Crystal; Symmetry; Case; Theory; Remark; Result
orthorhombic Ti₄Si₃Ge; Fmmm, #69; Al dopant on a Si site (next to 4 Si and 8 Ti), 8.33% Al doping; DFT-r2SCAN; -; density of states within about 0.4 eV of the Fermi energy 0.554 states/eV per atom
trigonal WMoSSe₃; P3m1, #156; neutral Se on the W site, -2% biaxial (0001) strain, 24-atom supercell, elemental reference states; PET-OMat-S+D3(BJ) (machine-learned potential); -; formation enthalpy 5.1 eV
monoclinic NbSeSBr₂; C2/m, #12; isolated sheet, 2-layer slab; HSE06@PBE; -; electron affinity (EA) 3.9 eV
In2GaSb3; P3m1; (11-20) surface, 4.5 Å film; AM05; -; computed band gap Eg 1.2 eV
zircon-type BTaO₄; -; (100) facet, 9.3 Å slab; HSE06@PBE; -; E_vac − E_VBM 8.5 eV
In4As3P; P-42m; Sn substituting for P, under +1.6% of biaxial strain in the (001) plane, 1 in 4; DFT-PBE; -; "unit-cell edge length a 6.231 Å; c 6.115 Å; doped-site bond distance d_avg, averaged over the 4 nearest neighbours 2.803 Å; volume change per atom 1.534 %"
monoclinic V₂H; C2/m, #12; Bi dopant on a vanadium site, 1 out of 24; BLYP; doubtful: it includes the strain energy of another functional's geometry; energy of substitution 1.3 eV
GeCrTe₃; -; isolated sheet; DFT (LDA); -; magnetization M 0.6 μB/atom